Q: What does DFT (r2SCAN) give for Zn_Hf defect near the interface between amorphous HfO2 and the amorphous InGaZn4O7 beneath it (site in the amorphous HfO2 film, 2.5 Å off interface 1, CN = 7 (O)) (remark: one site in one model; involves a charge at which the stack's own anions bond to each other; not converged with the cell's size; the same calculation in HSE06 missed its lab check)?
A: The +2/-2 trap level above the valence band edge of amorphous InGaZn4O7 is 0.78 eV.